Simulation summary

Task: estimate the HSE06 result for CaMg2Ni2 (space group I4/mmm).
Answer: density of states within about 0.2 eV of the Fermi level 0.341 states/eV per atom

Q: What does HSE12s give for Ta2NbIr (space group Fm-3m)?
A: The density of states within about 0.2 eV of the Fermi level is 0.234 states/eV per atom and the mean Fermi velocity is 3.585 10⁵ m/s.

Q: What does HSE06 give for Ni3Sn4 (space group C2/m) (at 20 GPa)?
A: The density of states within about 0.2 eV of the Fermi level is 0.245 states/eV per atom.

Q: What does PBEsol give for Ga3Al2N4P (space group R3m) (+1% biaxial strain in the (10-10) plane, other dimensions held)?
A: The density of states within about 0.2 eV of the Fermi level is 0.064 states/eV per atom, the energy relative to the unstrained cell is 2.935 meV/atom and the mean in-plane stress, positive in tension is 3.701 GPa.

Task: estimate the r²SCAN result for B2 PtAl (space group Pm-3m).
Answer: density of states within about 0.2 eV of the Fermi level 0.308 states/eV per atom and mean Fermi velocity 10.86 10⁵ m/s

Q: What does rev-vdW-DF2 give for Cu7Ag (space group Fm-3m)?
A: The density of states within about 0.2 eV of the Fermi level is 0.312 states/eV per atom.

Task: estimate the N12 result for HfVTi2N4 (space group I4/mmm) (remark: not the ground state; doubtful).
Answer: density of states within about 0.2 eV of the Fermi level 0.596 states/eV per atom

Q: What does HSE06 give for Sc2Rh6B (space group Fm-3m) (on the lattice of Ti2Rh6B)?
A: The density of states within about 0.2 eV of the Fermi level is 0.425 states/eV per atom.

Q: What does AM05 give for Mg4RhCu (space group I422)?
A: The density of states within about 0.2 eV of the Fermi level is 0.242 states/eV per atom.

Q: What does HSE12s+SOC give for Hf2TiTe6 (space group P-3m1) (-2% biaxial strain in the (0001) plane)?
A: The density of states within about 0.2 eV of the Fermi level is 0.242 states/eV per atom.

Task: estimate the r²SCAN result for Ga2PN (space group P4/mmm) (+2.4% biaxial strain in the (001) plane).
Answer: density of states within about 0.2 eV of the Fermi level 0.456 states/eV per atom, mean Fermi velocity 4.837 10⁵ m/s and mean in-plane stress, positive in tension 5.614 GPa

Q: What does r²SCAN give for HfAg (space group P21/m)?
A: The density of states within about 0.2 eV of the Fermi level is 1.000 states/eV per atom, the mean Fermi velocity is 2.576 10⁵ m/s, the Drude plasma energy (mean over directions) is 3.604 eV and the resistivity times mean free path, ρλ (mean over directions) is 13.51 10⁻¹⁶ Ω m².